{"compound": "amorphous gallium zinc oxide with an atomic Ga:Zn ratio of 1:5", "system": "Zn atom (bonded to 4 O; to 3 O without the defect; 2.53 Å from the defect) at interstitial H (charge -1; as a hydroxyl; nearest metals Zn at 2.4 Å, Zn at 2.5 Å, Zn at 2.5 Å, Zn at 2.6 Å and Ga at 2.8 Å)", "method": "LAK on r2SCAN geometries", "remark": "such values missed their lab check; a learned potential made the glass; metals trap two of the electrons, and in HSE06 such forms are almost never as stable as charge +1; includes a lasting rearrangement of the glass", "zinc-67 quadrupolar coupling C_Q [MHz]": 25.2}
{"compound": "amorphous indium zinc oxide with an atomic In:Zn ratio of 1:5", "system": "Zn atom (bonded to 4 O; 3.10 Å from the defect) at interstitial H (charge -1; as H on metal; nearest metals Zn at 1.7 Å, Zn at 1.7 Å, Zn at 2.9 Å, Zn at 3.1 Å and Zn at 3.2 Å)", "method": "HSE06 on r2SCAN geometries", "remark": "such values missed their lab check; a learned potential made the glass; usually not the lowest form at this charge", "zinc-67 quadrupolar coupling C_Q [MHz]": 22.5}